| Formula | Symmetry | Theory | ΔE_f [eV/atom] |
|---|---|---|---|
| trigonal ordered Mg0.25Hg0.25Zn0.5Se | No. 156 | BEEF-vdW | -0.67 |